scheelite-type BaMoO4 | HISS | calculated smallest direct gap: 6.473 eV; vs observed: optical gap 4.3 eV (scheelite, powder, solid-state synthesis at 900 C, crystallite size 154 nm, UV-Vis absorption)
tetragonal Fe5Al (P4/mmm), In at the Al position (InAl), substituted fraction x = 1/4 | PBEsol+DMFT | largest lasting moment of a d shell in the paramagnet: 1.980 μB | largest instantaneous moment of a d shell: 2.426 μB
monoclinic Hf2Zr2S7Te (Pm), Cl at the S position (ClS) (site 3 of 7), substituted fraction x = 1/14 | BEEF-vdW | density of states within about 0.4 eV of the Fermi level: 0.289 states/eV per atom
tetragonal Ca2Mg5As3N2 (I4/mmm), neutral C interstitial (C_i), vs. pure elements, 24 atoms/cell | HSE (remark: doubtful: it includes the strain energy of another functional's geometry) | formation energy: 2.03 eV